Calculated properties

Within DFT-r2SCAN, orthorhombic Ca$_3$Pd$_2$Al$_3$ [Pnma, No. 62] is found to have a heat of formation of -0.60 eV atom⁻¹. tetragonal ZrCu$_4$ [I4/m, No. 87] was studied in DFT-r2SCAN, where its heat of formation equals -0.09 eV atom⁻¹. Within r2SCAN+rVV10, monoclinic C$_6$H$_6$ClN$_3$O$_2$ [Pc, No. 7] is found to have a heat of formation of -0.30 eV atom⁻¹. monoclinic K$_2$Au$_2$ThTe$_4$ [C2/m, No. 12] was studied in r2SCAN+rVV10, where its heat of formation equals -0.98 eV atom⁻¹.